First-principles data

| Compound | Space group | Theory | Result |
|---|---|---|---|
| tetragonal AsCaSc | I4/mmm, no. 139 | DFT (r2SCAN) | 450 nm reflectance 37 %; 550 nm reflectance 26 %; 633 nm reflectance 25 %; 650 nm reflectance 25 % |
| orthorhombic BiCa₂Ge₂ | Cmmm, no. 65 | r²SCAN+rVV10 | bare plasma frequency ωpl 4.37 eV; Fermi velocity vF (rms) 7.44 ×10⁵ m/s; λ × ρ0 20.3 ×10⁻¹⁶ Ω m²; lowest plasma frequency ωp 4.07 eV; maximum plasma frequency 4.72 eV; resistivity scaling figure of merit ρλ for the best axis 17.7 ×10⁻¹⁶ Ω m² |